[hybrid DFT (HSE06)] GaAs (gallium arsenide), Li–Mg complex (Li_i–Mg_Ga) (remark: shallow levels aren't counted): only stable charge = 0 e